DFT results

substitutional S at the Al site of the Σ5 (210)[001] symmetric tilt grain boundary in CsCl-type RuAl, substituting for Al 1.0 Å from the boundary plane, one solute atom per 1.19 nm² by r²SCAN (remark: not checked against measurements) => E$_{seg}$ vs. substitutional solute in bulk RuAl (E$_{seg}$ < 0: segregation favored) -0.05 eV